Simulation summary

| Formula | Space group | Case | Method | E_vac − E_F [eV] |
|---|---|---|---|---|
| TiWO4 | P21/m | (101) surface | r2SCAN | 6.08 |
| tetragonal AgAu2Ge2Si3P6 | I-42m, #121 | (100)-oriented surface | r2SCAN | 5.01 |